First-principles data

Q: What does r²SCAN give for Ru3NiCo3 (R3m, No. 160) (remark: doubtful)?
A: The formation energy is 0.19 eV/atom.

Task: estimate the AM05 result for Zr2In2C (R-3m, No. 166) (remark: doubtful: it includes the strain energy of another functional's geometry).
Answer: formation energy -0.58 eV/atom

Q: What does LDA+U+SOC give for EuMg5 (Cmmm, No. 65) (remark: not the ground state; doubtful: it includes the strain energy of another functional's geometry)?
A: The energy difference ΔE with respect to the P6/mmm phase is 21.30 meV atom⁻¹.

Task: estimate the HSE06 result for Ca2PbO3 (P-3m1, No. 164).
Answer: theoretical min. direct gap 3.209 eV and directional harmonic mean hole mass ⟨1/m_h*⟩⁻¹ 0.742 mₑ

Task: estimate the PET-OMat-S (machine-learned potential) result for Mo2Ag2NiAl3 (P4mm).
Answer: B_0 140 GPa

Task: estimate the PBEsol result for RuRhCo2Al4 (I4/mmm, No. 139) (-1.5% isotropic strain within the (001) plane).
Answer: theoretical electronic band gap 0.00 eV

Q: What does r²SCAN give for Al2Zr2Se3S3 (Pm) (on the lattice of Sc2Zr2Se3S3)?
A: The B_0 is 34 GPa.

Task: estimate the PET-OMat-S (machine-learned potential) result for Ag2Li2TiS4 (Cm, No. 8).
Answer: Hill shear modulus 14.77 GPa, polycrystalline Young's modulus (Hill) 38.45 GPa, Γ-point frequency of the computational cell's topmost phonon branch 457.0 cm^-1, energy relative to the ordered I-42m structure -17.38 meV atom⁻¹, ν_VRH 0.302 and polycrystalline P-wave velocity 3.869 km/s

Q: What does HSE06+D3 give for SiCl4 (I-43m, No. 217)?
A: The theoretical min. direct gap is 7.675 eV, the directional harmonic mean hole mass ⟨1/m_h*⟩⁻¹ is 2.727 mₑ and the median energy of optical excitations is 12.11 eV.

Q: What does vdW-DF-cx give for RhPt8 (I4/mmm, No. 139) (ε_[001] = +0.75%, uniaxial)?
A: The electronic DOS in a window of about ±0.2 eV centered on the Fermi energy is 1.909 states/eV per atom.

Task: estimate the r²SCAN result for Ag2HfSO6 (Fm-3m, No. 225) (at p = 7.5 GPa).
Answer: electron band mass 0.34 mₑ

Q: What does PBEsol give for YInOSe2 (P4/nmm, No. 129)?
A: The theoretical min. direct gap is 0.725 eV.

Q: What does PBEsol give for InGa2Al4N7 (R3m, No. 160)?
A: The electron band mass is 0.26 mₑ.

Q: What does HSE12s give for IrCoGa2 (P4/mmm, No. 123)?
A: The electronic DOS in a window of about ±0.2 eV centered on the Fermi energy is 0.185 states/eV per atom, the spin polarisation of the electronic states near the Fermi level is -12.76 % and the highest spin moment of any atom is 1.588 μB.

Q: What does MS-B86bl give for PbHgSSe (P3m1, No. 156)?
A: The directional harmonic mean hole mass ⟨1/m_h*⟩⁻¹ is 0.656 mₑ.

Q: What does HSE06 give for Zr4Cu3Ni5Sn4 (P-43m, No. 215) (at the lattice parameters of Zr4Ni5Ag3Sn4)?
A: The theoretical electronic band gap is 0.00 eV.